Computed values

Ag1 Ti1 Zr1 in No. 107 | PET-OMat-S (machine-learned potential) | bulk modulus B0 99 GPa
TiNi2Cu in P4/mmm, (110) surface, 10.7 Å film | LDA | average DOS within approximately ±0.2 eV of the Fermi level 0.483 states/eV per atom
C2 Ni1 Sc1 in No. 129, (100) face, film thickness 6.7 Å | HSE06 | work function 3.72 eV
As1 Ba1 Cu1 in No. 198, (001) face, film thickness 13.2 Å | LDA | CBM depth below vacuum 2.53 eV
C3 N4 Zr7 in No. 8 | r2SCAN | average DOS within approximately ±0.4 eV of the Fermi level 0.228 states/eV per atom
In1 Pt2 Y1, (010)-cut slab, approximately 9 Å thick, indexed in the ordered unit cell, with Cd on the outermost In sites | v2-sregTM | work function 4.18 eV
Ti1 Zn6 in No. 166, (0001) face, film thickness 20.7 Å | HSE06 (remark: doubtful: it includes the strain energy of another functional's geometry) | surface formation energy 1.06 J/m²
In3Ga3SSe5, Pb substituting for Ga (next to 1 In, 2 S and 1 Se) in a sheet, 1 in 9 | LDA (remark: doubtful: it includes the strain energy of another functional's geometry) | ΔE_sub 1.42 eV
Mg5In in R32, (10-10) surface, 4.7 Å film | WC | average DOS within approximately ±0.2 eV of the Fermi level 0.594 states/eV per atom
Ba3 Bi1 O1 in No. 166 | optPBE-vdW | average DOS within approximately ±0.4 eV of the Fermi level 0.546 states/eV per atom
Bi1 Sc1 Te3 in No. 160, atomically thin sheet, thickness of 2 layers | LDA+SOC (remark: doubtful) | CBM depth below vacuum 5.21 eV
S2 Ti1 in No. 141, Re-for-Ti substitution (Re_Ti), on 1 of 8 sublattice sites | HSE06 (remark: doubtful: the moment doesn't fit the electron count, so bands are partly filled on this k-mesh) | calculated E_gap (HOMO-LUMO) 0.000 eV | total spin moment ms of the cell 2.501 Bohr magnetons | largest local spin magnetic moment μ_spin 2.051 Bohr magnetons
Ag1 Ba1 Mg1 in No. 62 | TM | average DOS within approximately ±0.4 eV of the Fermi level 0.693 states/eV per atom
NpSb in Fm-3m | PBEsol | total magnetic moment per atom 1.98 μB/atom
Co1 Ni2 Pd1 Te6 in No. 146, Cu-for-Ni substitution (Cu_Ni) (next to 1 Pd and 6 Te), on 1 of 6 sublattice sites | LDA | average DOS within approximately ±0.4 eV of the Fermi level 0.608 states/eV per atom
Ca2MgPd2 in Immm, (100) surface, 10.8 Å film | HSE06 | average DOS within approximately ±0.2 eV of the Fermi level 0.352 states/eV per atom